compound; space group; system; theory; result
Hf4Zr16O37S; P1; -; DFT-r2SCAN; calculated band gap 1.1 eV
Bi6Zn2Te4Se2S5; P-3m1, trigonal; -; DFT-HSE06; "calculated direct band gap 1.03 eV; calculated Eg (with SOC) 0.20 eV"
Ba5As3O; I4/mcm, tetragonal; -; r2SCAN+rVV10; calculated band gap 0.6 eV
TlScSe2; R-3m, rhombohedral; -; r2SCAN+rVV10; net magnetic moment μ 0.0 μB/atom
Be3WN4; I-42m, tetragonal; -; DFT-HSE06; "valence band complexity factor Nv*K* from HSE06 2.2; HSE06 hole effective mass along the lightest direction 0.72 mₑ; largest principal hole effective mass (HSE06) 1.17 mₑ; smallest HSE06-calculated vertical energy distance from the hole band to the next band near the VB edge 0.15 eV; assured hole Fermi surface complexity factor (HSE06) 2.2; assured valence-band density of states effective mass at the HSE06 level 1.65 mₑ"
Y2BeB2O7; P-42_1m, tetragonal; -; DFT-r2SCAN; net magnetic moment μ 0.0 μB/atom
MgZnBeTe3; P3_1, trigonal; Li_Be defect; the study of a defect (r2SCAN+rVV10, against HSE06's band edges, with one trapped carrier's self-interaction removed); ΔHf of the defect at EF = E_VBM + Eg/2 in its most favorable growth limit -0.27 eV
Mg9Sb2AsN3; Cmmm, orthorhombic; -; r2SCAN+rVV10; V/N 16 Å^3/atom
YTa4C5; I4/m, tetragonal; -; DFT-r2SCAN; net magnetic moment μ 0.0 μB/atom
Be4ThN4; I4/mcm, tetragonal; -; SCAN; density ρ 6.42 g/cm³
Sc2GeS; R-3m, rhombohedral; -; DFT-r2SCAN; V/N 19 Å^3/atom
Li2Mo3Te4; P-1; (001) surface; r2SCAN+rVV10; surface energy 0.5 J m-2